Calculated properties

Sc on Hf's site near the interface of amorphous HfO2 on amorphous SiO2, 0.0 Å into the amorphous HfO2 from interface 2, at a site bonded to 7 O by HSE06 hybrid DFT (remark: one site in one model; a metastable level; the glass itself may hold the carrier; this method missed its lab check) => 0/-1 trap level above the valence band edge of amorphous HfO₂ 0.57 eV, CTL (0/-1) depth below the a-HfO₂ CBM 4.98 eV, 0/-1 trap level above the valence band edge of amorphous SiO₂ 1.04 eV, CTL (0/-1) depth below the a-SiO₂ CBM 6.43 eV
interstitial O near the interface of amorphous HfO2 on amorphous Al2O3, 0.1 Å into the amorphous Al2O3 from interface 2, bonded to 1 Al + 2 Hf + 1 O at charge 0, bonded to 1 Al + 2 Hf at charge -2 by HISS (remark: one site in one model; not converged with the cell's size; the same calculation in HSE06 missed its lab check) => 0/-2 trap level above the valence band edge of amorphous HfO₂ 2.17 eV